r²SCAN+D3(BJ) run on C3H3N7S3 (space group P-1) finished: formation energy from the elements = 0.28 eV/atom
DFT (PBEsol) run on Sc3InGa2Al4Sb10 (space group C2) finished: formation energy from the elements = -0.16 eV/atom
MS2 run on TiNb2Pt4Al (space group R-3m) (remark: doubtful: it includes the strain energy of another functional's geometry) finished: formation energy from the elements = -0.65 eV/atom
DFT (PBEsol) run on HfZrGe2O8 (space group Pm) finished: formation energy from the elements = -2.59 eV/atom
r²SCAN+SOC run on ScZr4TiSn4 (space group P4/m) finished: formation energy from the elements = -0.53 eV/atom
WC run on V6C3P (space group R3) (remark: doubtful: it includes the strain energy of another functional's geometry) finished: formation energy from the elements = -0.50 eV/atom
TM run on Ti3Si2O (space group C2/m) (remark: doubtful: it includes the strain energy of another functional's geometry) finished: formation energy from the elements = -1.09 eV/atom
DFT (r2SCAN) run on K2SiAs2 (space group Ibam) finished: formation energy from the elements = -0.59 eV/atom
rev-vdW-DF2 run on HfTiS3Se (space group Cm) finished: formation energy from the elements = -1.50 eV/atom
DFT (PBEsol) run on Ti5Zr (space group Amm2) finished: formation energy from the elements = 0.03 eV/atom
SOGGA11 run on YSc2GaN4 (space group Cm) finished: formation energy from the elements = -1.22 eV/atom
DFT (r2SCAN) run on Y6Al2O (space group Fm-3m) finished: formation energy from the elements = -0.89 eV/atom